First-principles data

## 2H-moly disulfide, point defect C(S)
HSE06 hybrid DFT results
total spin moment for q = 0: 0 Bohr magnetons
total spin moment for q = -1: 1 Bohr magnetons
total spin moment for q = -2: 0 Bohr magnetons

## AlNbxTa1−xO4 (x = 0.65) (C2/m, monoclinic), chemically disordered alloy
r2SCAN meta-GGA results
formation energy from the elements: -3.13 eV/atom

## zirconium(IV) silicate, migration of the Fe interstitial, zircon-type, q = +3, unpaired electrons: 5
CCSD(T) embedded in RPA+ results
remark: this method missed its lab check
migration barrier along [0 0 1]: 0.43 eV

## antifluorite magnesium methanide
r2SCAN meta-GGA results
minimum Mg–C interatomic distance: 2.35 Å

## SrNi3Ge2(10-10) slab (P63/mmc, hexagonal), top layer a half layer of SrNi, then NiGe
r2SCAN meta-GGA results
shift of the outer Sr atoms toward the vacuum, relative to the slab midplane: -0.03 Å
shift of the outer Ni atoms toward the vacuum, relative to the slab midplane: -0.39 Å

## Ni3Cu (C2/m), (001) surface, ending in half a plane of Cu over Ni
r2SCAN meta-GGA results
surface formation energy: 2.29 J/m2

## ordered LiTa0.75Nb0.25O3 (R3, rhombohedral), point defect Co(Li), 3a position with (x, y, z) = (0, 0, 0.75)
r2SCAN with HSE06 band edges results
remark: further charges may be stable
(+4/+3) charge transition level above the VBM: 0.75 eV
(+4/+3) charge transition level below the CBM: 4.44 eV
(+3/+2) charge transition level above the VBM: 1.39 eV
(+3/+2) charge transition level below the CBM: 3.80 eV
(+2/+1) charge transition level above the VBM: 2.49 eV
(+2/+1) charge transition level below the CBM: 2.70 eV

## Sc0.25Cr0.75N (Fm-3m), random alloy
r2SCAN meta-GGA results
enthalpy of mixing: 19.2 meV/atom
solid-solution interaction parameter W: 0.205 eV per shared site
D_calc: 5.63 g/cm³
relative excess volume V^E/V_Vegard: 0.1 %